DFT results

## Sc2MgIr3 (Cmmm)
r²SCAN results
V/N: 15.9 Å3/atom